Bi4In2S9 in P-3c1 | r²SCAN shifted to the HSE06 gap+SOC | long-wavelength index of refraction 3.40 | ε_inf 11.5 | refractive index n (λ = 589 nm) 4.38 | birefringence Δn at long wavelengths 0.067 | birefringence value (Δn) at λ = 589 nm 0.177 | direct optical absorption onset E_onset at 1 μm⁻¹ 1.62 eV
monoclinic Ba3Pb(SO4)4 in Pm | r²SCAN shifted to the HSE06 gap+SOC | long-wavelength index of refraction 1.73 | ε_inf 2.99 | refractive index n (λ = 589 nm) 1.75 | birefringence Δn at long wavelengths 0.021 | birefringence value (Δn) at λ = 589 nm 0.022 | Abbe number 57
monoclinic CaZn3F8 in Cm | r²SCAN shifted to the HSE06 gap | long-wavelength index of refraction 1.46 | ε_inf 2.13 | refractive index n (λ = 589 nm) 1.47 | birefringence Δn at long wavelengths 0.006 | birefringence value (Δn) at λ = 589 nm 0.006 | Abbe number 89
C20H6F12O12S4 in P-1 | r²SCAN+rVV10 shifted to the HSE06 gap | long-wavelength index of refraction 1.80 | ε_inf 3.22 | refractive index n (λ = 589 nm) 1.90 | birefringence Δn at long wavelengths 0.454 | birefringence value (Δn) at λ = 589 nm 0.651 | direct optical absorption onset E_onset at 1 μm⁻¹ 3.10 eV
monoclinic Na3B5O8S in P21/c | r²SCAN shifted to the HSE06 gap | long-wavelength index of refraction 1.63 | ε_inf 2.67 | refractive index n (λ = 589 nm) 1.65 | birefringence Δn at long wavelengths 0.054 | birefringence value (Δn) at λ = 589 nm 0.056 | Abbe number 47
orthorhombic MgV2O4 in Pbcm | r²SCAN+U shifted to the HSE06 gap | long-wavelength index of refraction 2.20 | ε_inf 4.82 | refractive index n (λ = 589 nm) 2.32 | birefringence Δn at long wavelengths 0.030 | birefringence value (Δn) at λ = 589 nm 0.042 | direct optical absorption onset E_onset at 1 μm⁻¹ 2.80 eV
orthorhombic RbLuZnS3 in Cmcm | r²SCAN+rVV10 shifted to the HSE06 gap | long-wavelength index of refraction 2.17 | ε_inf 4.72 | refractive index n (λ = 589 nm) 2.25 | birefringence Δn at long wavelengths 0.106 | birefringence value (Δn) at λ = 589 nm 0.125 | Abbe number 20
rhombohedral Be2(BO3)F in R-3c | r²SCAN shifted to the HSE06 gap | long-wavelength index of refraction 1.47 | ε_inf 2.17 | refractive index n (λ = 589 nm) 1.48 | birefringence Δn at long wavelengths 0.072 | birefringence value (Δn) at λ = 589 nm 0.074 | Abbe number 100
tetragonal PbCd4O5 in I4/m | r²SCAN shifted to the HSE06 gap+SOC | long-wavelength index of refraction 2.53 | ε_inf 6.39 | refractive index n (λ = 589 nm) 2.96 | birefringence Δn at long wavelengths 0.082 | birefringence value (Δn) at λ = 589 nm 0.462 | direct optical absorption onset E_onset at 1 μm⁻¹ 2.33 eV
TmVO3 in Pnma | r²SCAN+U shifted to the HSE06 gap | long-wavelength index of refraction 2.12 | ε_inf 4.48 | refractive index n (λ = 589 nm) 2.17 | birefringence Δn at long wavelengths 0.069 | birefringence value (Δn) at λ = 589 nm 0.082 | Abbe number 22
Pb3CdCl8 in C222 | r²SCAN+rVV10 shifted to the HSE06 gap | long-wavelength index of refraction 1.96 | ε_inf 3.84 | refractive index n (λ = 589 nm) 2.04 | birefringence Δn at long wavelengths 0.074 | birefringence value (Δn) at λ = 589 nm 0.101 | Abbe number 17
monoclinic C15H22O in P21 | r²SCAN+rVV10 shifted to the HSE06 gap | long-wavelength index of refraction 1.66 | ε_inf 2.75 | refractive index n (λ = 589 nm) 1.68 | birefringence Δn at long wavelengths 0.120 | birefringence value (Δn) at λ = 589 nm 0.140 | Abbe number 37
rhombohedral NaLi2LaCl6 in R3 | r²SCAN shifted to the HSE06 gap | long-wavelength index of refraction 1.67 | ε_inf 2.79 | refractive index n (λ = 589 nm) 1.69 | birefringence Δn at long wavelengths 0.012 | birefringence value (Δn) at λ = 589 nm 0.013 | Abbe number 49
triclinic C26H30Cu2N4O10 in P-1 | r²SCAN+rVV10 shifted to the HSE06 gap | long-wavelength index of refraction 1.64 | ε_inf 2.68 | refractive index n (λ = 589 nm) 1.66 | birefringence Δn at long wavelengths 0.176 | birefringence value (Δn) at λ = 589 nm 0.184 | Abbe number 43
orthorhombic CdPuO4 in Cmmm | r²SCAN shifted to the HSE06 gap | long-wavelength index of refraction 2.45 | ε_inf 6.00 | refractive index n (λ = 589 nm) 3.01 | birefringence Δn at long wavelengths 0.877 | birefringence value (Δn) at λ = 589 nm 2.006 | direct optical absorption onset E_onset at 1 μm⁻¹ 2.41 eV
orthorhombic Sr3GeO in Pnma | r²SCAN+rVV10 shifted to the HSE06 gap | long-wavelength index of refraction 3.36 | ε_inf 11.3 | refractive index n (λ = 589 nm) 3.52 | birefringence Δn at long wavelengths 0.018 | birefringence value (Δn) at λ = 589 nm 0.068 | direct optical absorption onset E_onset at 1 μm⁻¹ 0.78 eV
Cs2CaBr4 in I4/mmm | r²SCAN+rVV10 shifted to the HSE06 gap | long-wavelength index of refraction 1.68 | ε_inf 2.83 | refractive index n (λ = 589 nm) 1.71 | birefringence Δn at long wavelengths 0.007 | birefringence value (Δn) at λ = 589 nm 0.007 | Abbe number 36
orthorhombic NaNd4N2I7 in Pna21 | r²SCAN+rVV10 shifted to the HSE06 gap | long-wavelength index of refraction 2.21 | ε_inf 4.87 | refractive index n (λ = 589 nm) 2.30 | birefringence Δn at long wavelengths 0.072 | birefringence value (Δn) at λ = 589 nm 0.088 | Abbe number 17
hexagonal Na5AgAs2 in P63/mmc | r²SCAN+rVV10 shifted to the HSE06 gap | long-wavelength index of refraction 2.70 | ε_inf 7.28 | refractive index n (λ = 589 nm) 3.54 | birefringence Δn at long wavelengths 0.579 | birefringence value (Δn) at λ = 589 nm 1.965 | direct optical absorption onset E_onset at 1 μm⁻¹ 1.50 eV
triclinic C6H7CdI2NO in P-1 | r²SCAN+rVV10 shifted to the HSE06 gap | long-wavelength index of refraction 1.86 | ε_inf 3.47 | refractive index n (λ = 589 nm) 1.93 | birefringence Δn at long wavelengths 0.276 | birefringence value (Δn) at λ = 589 nm 0.324 | Abbe number 19
rhombohedral NaPbIn2Br6 in R3 | r²SCAN+rVV10 shifted to the HSE06 gap | long-wavelength index of refraction 2.60 | ε_inf 6.76 | refractive index n (λ = 589 nm) 2.02 | birefringence Δn at long wavelengths 0.429 | birefringence value (Δn) at λ = 589 nm 0.183 | direct optical absorption onset E_onset at 1 μm⁻¹ 0.78 eV
orthorhombic Li2CoSi2O6 in Fdd2 | r²SCAN+U shifted to the HSE06 gap | long-wavelength index of refraction 1.62 | ε_inf 2.61 | refractive index n (λ = 589 nm) 1.63 | birefringence Δn at long wavelengths 0.016 | birefringence value (Δn) at λ = 589 nm 0.018 | Abbe number 59
orthorhombic Cs5Cu3I2Cl6 in Cmcm | r²SCAN+rVV10 shifted to the HSE06 gap | long-wavelength index of refraction 1.80 | ε_inf 3.24 | refractive index n (λ = 589 nm) 1.84 | birefringence Δn at long wavelengths 0.024 | birefringence value (Δn) at λ = 589 nm 0.031 | Abbe number 27
monoclinic SrNiPuO6 in C2/c | r²SCAN+U shifted to the HSE06 gap | long-wavelength index of refraction 2.26 | ε_inf 5.11 | refractive index n (λ = 589 nm) 2.45 | birefringence Δn at long wavelengths 0.299 | birefringence value (Δn) at λ = 589 nm 0.383 | direct optical absorption onset E_onset at 1 μm⁻¹ 2.41 eV